Computed values

DD-RSH-CAM predicts that Zn_i in B1 lead monoselenide has a nearest-neighbour Zn–Se distance, charge state +2 of 2.51 Å.